{"formula": "hexagonal BN with the boron atoms at (-1,-1), (0,0) and (1,0) and the nitrogen atoms at (-1,-1), (1,-1) and (1,0) replaced by carbon", "xc": "r2SCAN Berry phase and orbital centroids", "change in permanent dipole moment Δμ [D]": 16.5}
{"formula": "AgGaTeS", "sg": "I212121", "xc": "r2SCAN+rVV10", "mean atomic volume [Å3/atom]": 25.2}
{"formula": "Cs2Ru3Rh3As5", "sg": "Imm2", "xc": "r2SCAN+rVV10", "magnetization M [μ_B/atom]": 0.00}
{"formula": "MgPd2Ga2Sn", "sg": "R3m", "xc": "r2SCAN", "magnetization M [μ_B/atom]": 0.00}
{"formula": "MoS2: monolayer MoS2 with 3 H added and 1 S removed, structure 5a208f", "xc": "r2SCAN", "ΔE vs. initial structure [eV]": -1.55}
{"formula": "BaCdO2", "sg": "Pnma", "xc": "HSE06", "computed band gap [eV]": 2.26}
{"formula": "CuI:Se ([Se] = 10^19.25 cm⁻³, growth temperature 250 °C, anion share 1)", "xc": "VASP (PBEsol with hybrid band edges)", "log10 of the hole concentration in cm⁻³": 19.10, "log10 of the compensating charge density in cm⁻³": 18.95, "supersaturation expressed as a chemical potential difference [eV]": 0.173}
{"formula": "ZnAc2O4", "sg": "Cmce", "xc": "r2SCAN", "mass density [g/cm^3]": 9.24, "energy relative to the most stable decomposition products [meV atom⁻¹]": 20, "cohesive energy [eV per atom]": 5.86}
{"formula": "Sr2Ir", "sg": "Fm-3m", "xc": "PBE", "magnetization M [μ_B/atom]": 0.00}
{"formula": "RbBe2F5", "sg": "P4132", "xc": "r2SCAN", "mass density [g/cm^3]": 2.89, "energy relative to the most stable decomposition products [meV atom⁻¹]": 17, "cohesive energy [eV per atom]": 5.01}
{"formula": "LaGaSb2", "sg": "C2221", "xc": "r2SCAN", "formation energy per atom [eV per atom]": -0.82}
{"formula": "ordered Cs0.5Li1.5Pt3", "sg": "P-31m", "xc": "PBE", "formation energy per atom [eV per atom]": -0.49}